When an N atom (in C4H14N3Sn; bonded to 2 C and Sn; one of 2 alike) of the adsorbed product of the step O-Sn(NMe2)3* + NH3 → O-Sn(NH2)(NMe2)2* + HNMe2 (earlier: Sn(NMe2)4 binds at O-H and loses NMe2 as HNMe2) on low-cristobalite SiO$_2$ (101) facet terminated by single silanols at 4.9/nm² (at a coverage of 0.61/nm²) is calculated with PBEsol ΔSCF on r2SCAN+rVV10 geometries (remark: its lab check passed, but had no case like this; the product may have lower forms), the nitrogen 1s ionisation energy referred to the adsorbate-free surface's vacuum level after calibration against a single measured line is 404.28 eV.
We ran PBEsol ΔSCF on r2SCAN+rVV10 geometries on a surface N atom (bonded to 3 Ti, and to Hf of the adsorbate; level with the adsorbate-free surface's top heavy atom) beside the adsorbed product of the step N-H* + Hf(NMe2)4 → N-Hf(NMe2)3* + HNMe2 on TiN(111), with a full layer of NH in the places of the next N (coverage 1.08 per nm²) (remark: its lab check passed, but had no case like this; an idealized termination; the product may have lower forms) and found that its BE(N 1s) relative to the Fermi edge with single-line experimental calibration is 396.10 eV and its N 1s BE shift from the substrate signal is -1.33 eV.
When an N atom (bonded to O, and to Ir of the surface) of intact adsorbed NO on (111) surface of iridium with 25% of its fcc hollows occupied by oxygen in a 2×2 superstructure (at a coverage of 0.98/nm²) is calculated with r2SCAN ΔSCF on r2SCAN+rVV10 geometries, the BE(N 1s) relative to the Fermi edge with single-line experimental calibration is 400.82 eV.
We ran PBEsol ΔSCF on r2SCAN+rVV10 geometries on a surface N atom (bonded to 2 Si, and to Si of the adsorbate; 0.2 Å below the adsorbate-free surface's top heavy atom) beside reacted SiH4 (split into SiH3 (on N and Si) and H (on Si)) on bare β-Si$_3$N$_4$ (0001) surface (at a coverage of 0.67/nm²) (remark: its lab check passed, but had no case like this; the surface is metastable, as it has a lower form; other products may be lower) and found that its nitrogen 1s ionisation energy referred to the adsorbate-free surface's vacuum level after calibration against a single measured line is 403.73 eV and its N 1s BE shift from the substrate signal is 0.92 eV.
We ran HSE06 ΔSCF on r2SCAN+rVV10 geometries on an N atom (bonded to 2 C and Zr, and to Mg of the surface; one of 3 alike) of intact adsorbed ZrCp(NMe2)3 on bare MgO(100) (coverage 0.71 per nm²) (remark: its lab check passed, but had no case like this; a bond of the surface opens) and found that its nitrogen 1s ionisation energy referred to the adsorbate-free surface's vacuum level after calibration against a single measured line is 402.34 eV.
When an N atom (in C6H19N2Si, which has no bond to the surface; bonded to 2 C and Si) of reacted SiMe2(NMe2)2 (turned into C6H19N2Si (with H from the slab, with no bond to the surface)) on hydroxylated anatase TiO2(001), with 4.7 terminal OH per nm² (coverage 0.78 per nm²) is calculated with PBEsol ΔSCF on r2SCAN+rVV10 geometries (remark: its lab check passed, but had no case like this; the real surface's full reconstruction is left out; other products may be lower), the nitrogen 1s ionisation energy referred to the adsorbate-free surface's vacuum level after calibration against a single measured line is 404.75 eV.
We ran RPBE ΔSCF on r2SCAN+rVV10 geometries on an N atom (bonded to 2 C and Ti) of intact adsorbed Ti(NMe2)4 on clean Mo(110) surface (at a coverage of 0.89/nm²) (remark: its lab check passed, but had no case like this; the hole is probably overscreened in this small cell; a charge-transfer final state, so the main line may lie higher) and found that its BE(N 1s) relative to the Fermi edge with single-line experimental calibration is 397.99 eV.
When an N atom (in N2, which has no bond to the surface; bonded to N; one of 2 alike) of reacted N2O (split into N2 (with no bond to the surface) and O (on Si)) on Si(111), with one H on each top Si atom (coverage 0.87 per nm²) is calculated with r2SCAN ΔSCF on r2SCAN+rVV10 geometries (remark: other products may be lower; less sure, as electrons probably drifted into a level that the hole pulls down; a charge-transfer final state, so the main line may lie higher), the nitrogen 1s ionisation energy referred to the adsorbate-free surface's vacuum level after calibration against a single measured line is 406.18 eV.
We ran PBEsol ΔSCF on r2SCAN+rVV10 geometries on an N atom (bonded to 2 Si and In) of gaseous (bis(trimethylsilyl)amido)diethylindium (InEt2(hmds)) (isolated molecule) (remark: its lab check passed, but lacked some of these elements) and found that its binding energy E$_b$ of the nitrogen 1s level with respect to the vacuum level on a scale anchored to one measured peak is 401.74 eV and its N 1s chemical shift referenced to the nitrogen atom bonded to 3 H in the free NH$_3$ molecule is -3.78 eV.
We ran r2SCAN ΔSCF on r2SCAN+rVV10 geometries on an N atom (in C2H6N; bonded to 2 C, and to 2 Ru of the surface) of the adsorbed product of the step Hf(NMe2)4 → Hf(NMe2)3* + NMe2* on Ru(0001), with a quarter layer of O in hcp hollows (2×2) (coverage 0.99 per nm²) (remark: its lab check passed, but had no case like this; the product may have lower forms) and found that its BE(N 1s) relative to the Fermi edge with single-line experimental calibration is 398.55 eV.
When an N atom (in C2H6HfN; bonded to 2 C and Hf) of the adsorbed product of the step O-H* + (O)2Hf(NMe2)2* → (O)3Hf(NMe2)* + HNMe2 (earlier: Hf(NMe2)4 binds at O-H and loses NMe2 as HNMe2, then the grafted group loses NMe2 as HNMe2 to another O-H) on hydroxylated monoclinic HfO2(-111), with 2.3 terminal OH and 2.3 bridging OH per nm² (coverage 0.76 per nm²) is calculated with HSE06 ΔSCF on r2SCAN+rVV10 geometries (remark: its lab check passed, but had no case like this; the product may have lower forms), the nitrogen 1s ionisation energy referred to the adsorbate-free surface's vacuum level after calibration against a single measured line is 402.53 eV.
When a surface N atom (bonded to H and 3 Ga; level with the adsorbate-free surface's top heavy atom) beside reacted HBr (split into Br (on Ga) and H (on N)) on bare GaN(10-10) (coverage 1.01 per nm²) is calculated with r2SCAN ΔSCF on r2SCAN+rVV10 geometries (remark: its lab check passed, but had no case like this; other products may be lower), the nitrogen 1s ionisation energy referred to the adsorbate-free surface's vacuum level after calibration against a single measured line is 402.65 eV, the N 1s BE shift from the substrate signal is 0.87 eV, the ΔBE_initial(N 1s) vs. substrate peak is 0.15 eV and the relaxation contribution to the N 1s chemical shift with respect to the substrate peak is 0.72 eV.
We ran r2SCAN ΔSCF on r2SCAN+rVV10 geometries on an N atom (bonded to H, and to 2 Al and Ni of the surface) of intact adsorbed NH on bare NiAl(110) (coverage 1.08 per nm²) (remark: its lab check passed, but had no case like this) and found that its BE(N 1s) relative to the Fermi edge with single-line experimental calibration is 396.77 eV.
We ran r2SCAN ΔSCF on r2SCAN+rVV10 geometries on an N atom (bonded to 2 C and Sn; accepting an H bond from O) of intact adsorbed Sn(NMe2)4 on non-crystalline InGaZnO$_4$ carrying 6.9 OH per nm² of surface (at a coverage of 0.86/nm²) (remark: its lab check passed, but had no case like this; one small patch, and a learned potential made the glass; the surface is metastable, as it has a lower form; at best metastable, as a reacted form is lower) and found that its nitrogen 1s ionisation energy referred to the adsorbate-free surface's vacuum level after calibration against a single measured line is 403.50 eV.
We ran RPBE ΔSCF on r2SCAN+rVV10 geometries on an N atom (bonded to H and 2 C, and to W of the surface) of intact adsorbed imidazole on clean W(110) surface (at a coverage of 0.88/nm²) (remark: its lab check passed, but had no case like this) and found that its BE(N 1s) relative to the Fermi edge with single-line experimental calibration is 399.83 eV.
We ran PBEsol ΔSCF on r2SCAN+rVV10 geometries on an N atom (in NH2; bonded to 2 H, and to O of the surface; accepting an H bond from O) of reacted NH (turned into NH2 (with H from the slab, on O)) on amorphous Al2O3 with 7.2 OH per nm² (coverage 0.90 per nm²) (remark: one small patch, and a learned potential made the glass; the surface is metastable, as it has a lower form; other products may be lower) and found that its nitrogen 1s ionisation energy referred to the adsorbate-free surface's vacuum level after calibration against a single measured line is 405.99 eV.